Computed values

| Compound | Symmetry | Case | Method | Remark | Result |
|---|---|---|---|---|---|
| AgGa3As2Se2 | P-4m2 | electrons | r²SCAN + spin-orbit coupling | The undoped crystal's own electrons and holes change the coefficient by 10 μV/K or more up to 10¹⁸ per cm³ at 900 K, and the second set's often at heavier doping and lower temperature too. Those values hang on the gap, and on giving electrons and holes the same relaxation time. r2SCAN usually makes a gap too narrow. HSE06 gives these bands a gap of 0.87 eV | Seebeck coefficient at 300 K (doping 1e+18 per cm³) -160 μV/K; Seebeck coefficient at 300 K (doping 1e+19 per cm³) -52 μV/K |
| Ag₂La₂O₂TeSe | P4mm | conduction-band electrons | HSE06 + spin-orbit coupling | - | Seebeck coefficient at 300 K (doping 1e+18 per cm³) -336 μV/K; Seebeck coefficient at 300 K (doping 1e+19 per cm³) -154 μV/K; Seebeck coefficient at 300 K (doping 1e+20 per cm³) -45 μV/K |
| CaScO₄B | Pnma | free holes | HSE06 + spin-orbit coupling | - | Seebeck coefficient at 300 K (doping 1e+18 per cm³) 630 μV/K; Seebeck coefficient at 300 K (doping 1e+19 per cm³) 432 μV/K; Seebeck coefficient at 300 K (doping 1e+20 per cm³) 243 μV/K; Seebeck coefficient at 300 K (doping 1e+21 per cm³) 87 μV/K |
| Ir₅Mg₂SiB₂ | P4/mbm | free holes | HSE06 + spin-orbit coupling | - | Seebeck coefficient at 300 K (doping 1e+18 per cm³) 4 μV/K; Seebeck coefficient at 300 K (doping 1e+19 per cm³) 4 μV/K; Seebeck coefficient at 300 K (doping 1e+20 per cm³) 4 μV/K; Seebeck coefficient at 300 K (doping 1e+21 per cm³) 2 μV/K |
| sinoite (disilicon dinitride oxide) | - | free holes | r²SCAN + spin-orbit coupling | - | Seebeck coefficient at 300 K (doping 1e+18 per cm³) 639 μV/K; Seebeck coefficient at 300 K (doping 1e+19 per cm³) 442 μV/K; Seebeck coefficient at 300 K (doping 1e+20 per cm³) 251 μV/K; Seebeck coefficient at 300 K (doping 1e+21 per cm³) 98 μV/K |
| YCuPb | P63mc | holes | r²SCAN + spin-orbit coupling | The undoped crystal's own electrons and holes change the coefficient by 10 μV/K or more up to 10²⁰ per cm³ at 300 K, up to 10²⁰ at 600 K and up to 10²¹ at 900 K, and the second set's often at heavier doping and lower temperature too. Those values, of which some even have their sign reversed, hang on the overlap, and on giving electrons and holes the same relaxation time. r2SCAN can close a real gap. HSE06 gives these bands no gap | Seebeck coefficient at 300 K (doping 1e+18 per cm³) -17 μV/K; Seebeck coefficient at 300 K (doping 1e+19 per cm³) -17 μV/K; Seebeck coefficient at 300 K (doping 1e+20 per cm³) -17 μV/K; Seebeck coefficient at 300 K (doping 1e+21 per cm³) 8 μV/K |
| C₆H₁₂Cl₂GeSe₂ | Cmc2₁ | free holes | r²SCAN + spin-orbit coupling | - | Seebeck coefficient at 300 K (doping 1e+18 per cm³) 663 μV/K; Seebeck coefficient at 300 K (doping 1e+19 per cm³) 465 μV/K; Seebeck coefficient at 300 K (doping 1e+20 per cm³) 268 μV/K; Seebeck coefficient at 300 K (doping 1e+21 per cm³) 71 μV/K |
| MgSr₂BaSi₂O₈ | P3̄m1 | free holes | r²SCAN + spin-orbit coupling | - | Seebeck coefficient at 300 K (doping 1e+18 per cm³) 745 μV/K; Seebeck coefficient at 300 K (doping 1e+19 per cm³) 547 μV/K; Seebeck coefficient at 300 K (doping 1e+20 per cm³) 351 μV/K; Seebeck coefficient at 300 K (doping 1e+21 per cm³) 171 μV/K |
| Rb2ThF6 | P-62m | electrons | HSE06 + spin-orbit coupling | - | Seebeck coefficient at 300 K (doping 1e+18 per cm³) -463 μV/K; Seebeck coefficient at 300 K (doping 1e+19 per cm³) -269 μV/K; Seebeck coefficient at 300 K (doping 1e+20 per cm³) -104 μV/K; Seebeck coefficient at 300 K (doping 1e+21 per cm³) -17 μV/K |
| YAl3C3 | P63/mmc | electrons | HSE06 + spin-orbit coupling | - | Seebeck coefficient at 300 K (doping 1e+18 per cm³) -471 μV/K; Seebeck coefficient at 300 K (doping 1e+19 per cm³) -276 μV/K; Seebeck coefficient at 300 K (doping 1e+20 per cm³) -108 μV/K; Seebeck coefficient at 300 K (doping 1e+21 per cm³) -31 μV/K |
| ThSiS | I4/mmm | holes | r²SCAN + spin-orbit coupling | The undoped crystal's own electrons and holes change the coefficient by 10 μV/K or more up to 10²¹ per cm³ at 300 K, up to 10²¹ at 600 K and up to 10²¹ at 900 K, and the second set's often at heavier doping and lower temperature too. Those values hang on the overlap, and on giving electrons and holes the same relaxation time. r2SCAN can close a real gap. HSE06 gives these bands no gap | Seebeck coefficient at 300 K (doping 1e+18 per cm³) 51 μV/K; Seebeck coefficient at 300 K (doping 1e+19 per cm³) 50 μV/K; Seebeck coefficient at 300 K (doping 1e+20 per cm³) 49 μV/K; Seebeck coefficient at 300 K (doping 1e+21 per cm³) 25 μV/K |
| ZnSr₃Sb₂O₉ | P3̄m1 | free holes | HSE06 + spin-orbit coupling | - | Seebeck coefficient at 300 K (doping 1e+18 per cm³) 740 μV/K; Seebeck coefficient at 300 K (doping 1e+19 per cm³) 542 μV/K; Seebeck coefficient at 300 K (doping 1e+20 per cm³) 346 μV/K; Seebeck coefficient at 300 K (doping 1e+21 per cm³) 161 μV/K |
| InAsSe₃ | Cmc2₁ | conduction-band electrons | HSE06 + spin-orbit coupling | - | Seebeck coefficient at 300 K (doping 1e+18 per cm³) -330 μV/K; Seebeck coefficient at 300 K (doping 1e+19 per cm³) -163 μV/K; Seebeck coefficient at 300 K (doping 1e+20 per cm³) -85 μV/K; Seebeck coefficient at 300 K (doping 1e+21 per cm³) -41 μV/K |
| TeSO₅ | P1̄ | conduction-band electrons | r²SCAN + spin-orbit coupling | The electrons are so heavy that they may hop rather than move in bands, which the calculation assumes | Seebeck coefficient at 300 K (doping 1e+18 per cm³) -682 μV/K; Seebeck coefficient at 300 K (doping 1e+19 per cm³) -483 μV/K; Seebeck coefficient at 300 K (doping 1e+20 per cm³) -284 μV/K; Seebeck coefficient at 300 K (doping 1e+21 per cm³) -81 μV/K |
| copper(I) sulfate | Fddd | conduction-band electrons | r²SCAN + spin-orbit coupling | - | Seebeck coefficient at 300 K (doping 1e+18 per cm³) -482 μV/K; Seebeck coefficient at 300 K (doping 1e+19 per cm³) -287 μV/K; Seebeck coefficient at 300 K (doping 1e+20 per cm³) -116 μV/K; Seebeck coefficient at 300 K (doping 1e+21 per cm³) -29 μV/K |
| HfIn₃Y₃Se₈ | R3̄m | conduction-band electrons | r²SCAN + spin-orbit coupling | The undoped crystal's own electrons and holes change the coefficient by 10 μV/K or more up to 10¹⁹ per cm³ at 600 K and up to 10¹⁹ at 900 K, and the second set's often at heavier doping and lower temperature too. Those values, of which some even have their sign reversed, hang on the gap, and on giving electrons and holes the same relaxation time. r2SCAN usually makes a gap too narrow. HSE06 gives these bands a gap of 0.60 eV | Seebeck coefficient at 300 K (doping 1e+18 per cm³) -485 μV/K; Seebeck coefficient at 300 K (doping 1e+19 per cm³) -291 μV/K; Seebeck coefficient at 300 K (doping 1e+20 per cm³) -117 μV/K; Seebeck coefficient at 300 K (doping 1e+21 per cm³) -23 μV/K |
| TaCaBaN₃ | Cmcm | conduction-band electrons | r²SCAN + spin-orbit coupling | - | Seebeck coefficient at 300 K (doping 1e+18 per cm³) -482 μV/K; Seebeck coefficient at 300 K (doping 1e+19 per cm³) -289 μV/K; Seebeck coefficient at 300 K (doping 1e+20 per cm³) -123 μV/K; Seebeck coefficient at 300 K (doping 1e+21 per cm³) -33 μV/K |
| larnite (dicalcium silicate) | - | free holes | r²SCAN + spin-orbit coupling | The holes are so heavy that they may hop rather than move in bands, which the calculation assumes | Seebeck coefficient at 300 K (doping 1e+18 per cm³) 780 μV/K; Seebeck coefficient at 300 K (doping 1e+19 per cm³) 582 μV/K; Seebeck coefficient at 300 K (doping 1e+20 per cm³) 384 μV/K; Seebeck coefficient at 300 K (doping 1e+21 per cm³) 190 μV/K |
| InBaAsO | Pmc2₁ | free holes | r²SCAN + spin-orbit coupling | The undoped crystal's own electrons and holes change the coefficient by 10 μV/K or more up to 10¹⁸ per cm³ at 600 K and up to 10¹⁹ at 900 K, and the second set's often at heavier doping and lower temperature too. Those values hang on the gap, and on giving electrons and holes the same relaxation time. r2SCAN usually makes a gap too narrow. HSE06 gives these bands a gap of 1.08 eV | Seebeck coefficient at 300 K (doping 1e+18 per cm³) 509 μV/K; Seebeck coefficient at 300 K (doping 1e+19 per cm³) 314 μV/K; Seebeck coefficient at 300 K (doping 1e+20 per cm³) 141 μV/K; Seebeck coefficient at 300 K (doping 1e+21 per cm³) 30 μV/K |
| beta-stannous fluoride | - | free holes | HSE06 + spin-orbit coupling | - | Seebeck coefficient at 300 K (doping 1e+18 per cm³) 526 μV/K; Seebeck coefficient at 300 K (doping 1e+19 per cm³) 330 μV/K; Seebeck coefficient at 300 K (doping 1e+20 per cm³) 149 μV/K; Seebeck coefficient at 300 K (doping 1e+21 per cm³) 43 μV/K |
| delafossite CuLaO₂ | - | conduction-band electrons | r²SCAN + spin-orbit coupling | - | Seebeck coefficient at 300 K (doping 1e+18 per cm³) -574 μV/K; Seebeck coefficient at 300 K (doping 1e+19 per cm³) -376 μV/K; Seebeck coefficient at 300 K (doping 1e+20 per cm³) -188 μV/K; Seebeck coefficient at 300 K (doping 1e+21 per cm³) -56 μV/K |
| cadmium thiogallate (CdGa₂S₄) | - | conduction-band electrons | r²SCAN + spin-orbit coupling | - | Seebeck coefficient at 300 K (doping 1e+18 per cm³) -311 μV/K; Seebeck coefficient at 300 K (doping 1e+19 per cm³) -134 μV/K; Seebeck coefficient at 300 K (doping 1e+20 per cm³) -36 μV/K |
| PtNa₂C₂ | P3̄m1 | conduction-band electrons | HSE06 + spin-orbit coupling | - | Seebeck coefficient at 300 K (doping 1e+18 per cm³) -397 μV/K; Seebeck coefficient at 300 K (doping 1e+19 per cm³) -207 μV/K; Seebeck coefficient at 300 K (doping 1e+20 per cm³) -67 μV/K |
| Ba6Hf5S16 | I4/mmm | electrons | r²SCAN + spin-orbit coupling | The undoped crystal's own electrons and holes change the coefficient by 10 μV/K or more up to 10¹⁸ per cm³ at 900 K, and the second set's often at heavier doping and lower temperature too. Those values hang on the gap, and on giving electrons and holes the same relaxation time. r2SCAN usually makes a gap too narrow. HSE06 gives these bands a gap of 1.32 eV | Seebeck coefficient at 300 K (doping 1e+18 per cm³) -402 μV/K; Seebeck coefficient at 300 K (doping 1e+19 per cm³) -206 μV/K; Seebeck coefficient at 300 K (doping 1e+20 per cm³) -51 μV/K |